1. ordered MoS0.5Te1.5 (space group P3m1, No. 156), antimony dopant on a sulfur site, 1-in-4 replacement: LDA substitution energy 1.98 eV
2. AsBrMo, selenium dopant on a bromine site in a sheet, 1-in-12 replacement: LDA (remark: doubtful: it includes the strain energy of another functional's geometry) substitution energy 0.14 eV
3. alpha-Cl9Cs3Sb2 (space group P321, No. 150), lead dopant on an antimony site, 1-in-4 replacement: PBEsol substitution energy 0.26 eV
4. S6TaTe2W3 (space group P3m1, No. 156), iodine dopant on a tellurium site (9-fold site), 1-in-6 replacement: PBE+D3(BJ) substitution energy -0.27 eV
5. ordered MgS0.5Te0.5 (space group Cm, No. 8), chlorine dopant on a tellurium site, ε_biaxial = +2.4%, strain plane (11-20) in the ordered-cell basis, doping level 1/8: MACE-MPA-0 (machine-learned potential) substitution energy -1.07 eV
6. delta-H2Ti (space group Fm-3m, No. 225), iron dopant on a titanium site, 1-in-8 replacement: TPSS (remark: doubtful: it includes the strain energy of another functional's geometry) substitution energy 2.29 eV
7. GeSeSn2Te2 (space group P3m1, No. 156), arsenic dopant on a tellurium site (6-fold site), 1-in-8 replacement: PET-OMAD-S (machine-learned potential) substitution energy 0.48 eV
8. FeSi-type CoGe, zinc dopant on a cobalt site, 1-in-16 replacement: PET-OMat-S (machine-learned potential) substitution energy 1.49 eV
9. ordered Ge0.5Si2.5N4 (space group R-3m, No. 166), sulfur dopant on a nitrogen site (next to 4 Si), 1-in-16 replacement: PBE (remark: doubtful: it includes the strain energy of another functional's geometry) substitution energy 3.97 eV
10. GeSi4Sn (space group Cm, No. 8), indium dopant on a silicon site (site 3 of 8), 1-in-24 replacement: PET-OMat-S (machine-learned potential) substitution energy 0.76 eV
11. Hg2K (space group Imma, No. 74), sodium dopant on a potassium site, 1-in-8 replacement: PET-OMAD-S (machine-learned potential) substitution energy 0.14 eV
12. C3GeSi3Sn (space group P3m1, No. 156), antimony dopant on a germanium site, 1-in-4 replacement: TPSS (remark: doubtful: it includes the strain energy of another functional's geometry) substitution energy 0.85 eV